formula, symmetry, method, formation energy [eV per atom], measured
tetragonal TiSi₂ (titanium disilicide), "I4/mmm, No. 139", r2SCAN, -0.32, "TiSi2 (orthorhombic, Fddd): formation enthalpy = -42.9 kcal/mol"
(NO2F)2(ClF), Pm, r2SCAN, -0.45, -